{"compound": "Ba1 Mg1 O6 Sr1 W1", "space_group": "F-43m, #216", "system": "at 2.5 gigapascals", "method": "PBEsol", "calculated electronic band gap [eV]": 2.9}